Calculated properties

Q: What does HSE06 hybrid DFT give for a complex of an O vacancy and Mg substituting for Hf in ZrHfO4 [Pc, no. 7] (O position, neighbour shell 2 Hf + 1 Zr averaging 2.11 Å, spin moment 0 μB at q = 0, 1 μB at q = -1) (remark: from an extrapolated curve; such barriers missed their lab check, and real ones can be far lower)?
A: The classical capture barrier from the configuration-coordinate curves (electron capture at charge 0) is 0.00 eV.

Q: What does HSE06 hybrid DFT give for C on O's site in HfO2 [Pca21] (on the O site with 3 Hf neighbours at a mean 2.10 Å, net spin 1 μB at charge +1 and 0 μB at charge 0, in a metastable form at charge +1) (remark: from an extrapolated curve; such barriers missed their lab check, and real ones can be far lower)?
A: The classical capture barrier from the configuration-coordinate curves (hole capture at charge 0) is 0.78 eV.